Simulation summary

| Formula | Symmetry | System | Method | Theoretical band gap [eV] | measured |
|---|---|---|---|---|---|
| MgZnSe2 | P-4m2 | at 6 GPa | HSE06 | 3.27 | - |
| Ca2MnO3 | Immm | - | HSE06 | 4.20 | - |
| ScPt2Sn | P4/mmm | - | HISS+SOC | 0.00 | - |
| Nb2O5 | C2/m, monoclinic | +1.6% axial strain in the [100] direction | r²SCAN | 3.04 | unstrained Nb2O5 (phase not stated): band gap 3.4 eV (approximate) |
| Cs2HgGeSe4 | I-4, tetragonal | - | B3LYP | 2.16 | - |
| Y2CoRu3P4 | C222, orthorhombic | (001)-plane biaxial strain: +2% | PBEsol | 0.00 | - |
| Ta2Co | I4/mcm, tetragonal | (001)-plane biaxial strain: -3% | r²SCAN+SOC | 0.00 | unstrained Ta2Co (C16, I4/mcm): band gap 0 eV (a metal, no gap) |
| BeZnS2 | Pmc2_1, orthorhombic | - | HSE06 | 4.36 | - |
| AlSeH | P1, triclinic | in the GaSeH lattice | evGW0@r²SCAN | 3.19 | - |
| Hf2PdCu | P4/mmm, tetragonal | - | LDA+SOC | 0.00 | - |
| RbK2ReO4 | I-4, tetragonal | at 15 GPa | GLLB-SC | 3.78 | - |
| CsCaCO3F | P-6m2, hexagonal | in the CsSrCO3F lattice | PBE0 | 6.60 | - |